Calculated properties

Task: estimate the optB88-vdW result for tetragonal Ga$_{3}$ZnAu$_{2}$ (P-4m2) (remark: doubtful: it includes the strain energy of another functional's geometry).
Answer: relative energy vs. Pn-3m ordering -9.155 meV per atom